adsorbate-free Ru(0001), surface Ru atom (bonded to 9 Ru, and to Cl of the adsorbate; level with the adsorbate-free surface's top heavy atom; one of 4 alike) beside reacted SiMe2Cl2 (split into C2H6ClSi (on Ru) and Cl (on Ru)), adsorbate coverage of 0.99 per nm²; PBEsol ΔSCF on r2SCAN+rVV10 geometries (remark: its lab check passed, but had no case like this; other products may be lower); Ru 3d5/2 BE (vs. EF, one-point calibration to experiment): 279.76 eV; binding energy offset of the ruthenium 3d5/2 photoemission peak from the substrate's own peak: -0.24 eV
clean (110)-oriented RuAl surface, surface Ru atom (bonded to 6 Al and 4 Ru, and to 2 C and Ru of the adsorbate; 0.3 Å above the adsorbate-free surface's top heavy atom) beside reacted RuCp2 (split into C10H9Ru (on Al and Ru) and H (on Ru)), adsorbate coverage of 1.00 per nm²; r2SCAN ΔSCF on r2SCAN+rVV10 geometries (remark: its lab check passed, but had no case like this; its calibration, in a metal, may not carry over; other products may be lower); Ru 3d5/2 BE (vs. EF, one-point calibration to experiment): 279.13 eV